Simulation summary

Within DFT (r2SCAN), LiTi2N3 (C2/m) is found to have a cell volume per atom of 9 Å³ per atom. LiMgPd2Sb2 (P-4m2) was studied in DFT-PBE, where its E_f equals -0.6 eV per atom. GaAlSb2 (P3m1) (gap: own, wavelength: 589, thickness: 500) was studied in r2SCAN with independent particles and r2SCAN's gap, where its IPA optical dielectric constant equals 12.38. Within hybrid DFT (HSE06), BaZnH4 (F-43m) is found to have a theoretical direct band gap of 3.67 eV.